1. monoclinic VSbO5 (#15): r2SCAN magnitude of CQ(Sb) 172 MHz, maximum antimony nuclear quadrupole resonance (NQR) frequency 50.9 MHz
2. tetragonal NiRhCu2 (#99): r2SCAN real part of the relative permittivity at 633 nm -17, dielectric loss factor ε″ at 633 nm wavelength 23
3. tetragonal Ca2PdCu3P4 (#115): r2SCAN mean Ca Bader volume 12.9 Å^3, mean Pd Bader volume 18.1 Å^3, mean Cu Bader volume 12.9 Å^3, mean P Bader volume 19.6 Å^3
4. NaLiIn2Te4 (I-4): r2SCAN+rVV10 electron band mass 0.27 m_0
5. trigonal CsRbPb2As2 (#156): r2SCAN+rVV10 shifted to the HSE06 gap ordinary refractive index at 589 nm 3.94, refractive index at 589 nm for light polarized along c 2.89
6. Na2CaZnAs2 (Pmc21): r2SCAN zinc 3d occupation number per atom 10, DOS-weighted average of E − E_VBM over occupied Zn 3d states -7.06 eV, arsenic 4s occupation number per atom 1.8, DOS-weighted average of E − E_VBM over occupied As 4s states -10.23 eV, arsenic 4p occupation number per atom 4.8, DOS-weighted average of E − E_VBM over occupied As 4p states -1.85 eV
7. tetragonal Rb3TeF8 (#121): r2SCAN E_hull 45 meV/atom, cohesive energy 3.52 eV/atom, calculated density 4.16 g cm⁻³, formation energy E_f calculated with spin–orbit coupling (SOC) -2.550 eV/atom
8. monoclinic Tl3LaTm2Se6 (#12): r2SCAN+rVV10 ΔE(VB1–VB2) 1.00 eV